We ran r²SCAN+SOC on the (001) surface of NbPtGe in Pnma (15.0 Å film) and found that its workfunction is 4.5 eV. When the (11-20) surface of Mg2Pd4In3 in P-3m1 (6.8 Å film) is calculated with vdW-DF2, the workfunction is 4.5 eV. When a (10-10)-oriented surface of InScTe2 in R-3m (10.8 Å film) is calculated with N12, the workfunction is 3.4 eV. We ran optPBE-vdW on a (101)-oriented surface of Cu4Pt5Mo in P4/mmm (8.2 Å film) and found that its workfunction is 5.1 eV. When the (10-10) surface of Pd2NiSb6 in P-31m (5.7 Å film) is calculated with HSE, the workfunction is 4.5 eV. When a (110)-oriented surface of CuIr8 in I4/mmm (11.4 Å film) is calculated with r²SCAN, the workfunction is 5.6 eV. When a (10-10)-oriented surface of Al3NiNb2 in P6_3/mmc (4.4 Å film) is calculated with HSE, the workfunction is 4.1 eV. We ran GGA-PBEsol on a (001)-oriented surface of Ga5Rh2 in C2/c (3.6 Å film) and found that its workfunction is 4.3 eV. We ran r²SCAN+rVV10 on a (100)-oriented surface of Mg2B in C2/m (10.8 Å film) and found that its workfunction is 3.6 eV. We ran HISS on the (10-10) surface of TiCu3 in P63/mmc (9.2 Å film) and found that its workfunction is 4.0 eV. We ran HSE on a (010)-oriented surface of Pd2Y7S2 in Imm2 (14.9 Å film) and found that its workfunction is 3.6 eV. When a (11-20)-oriented surface of InV4C2As in P-6m2 (6.0 Å film) is calculated with GGA-PBEsol, the workfunction is 4.1 eV.